Crystal & Space group & Method & DOS within ~0.2 eV of E$_F$ [states/eV per atom] & Average Fermi velocity [10⁵ m/s] \\
\hline
Ti-Pt compound TiPt$_3$ & I4/mmm, #139 & PBEsol & 0.608 & 3.429 \\